At the DFT (r2SCAN) level, Ba2NbSbO6 (R3) shows a magnetic moment of 0.00 μB per atom.
At the DFT-PBE level, Zr3V5N4 (Pmm2) (spin-paired calculation) shows an average volume per atom of 12.3 Å³ per atom.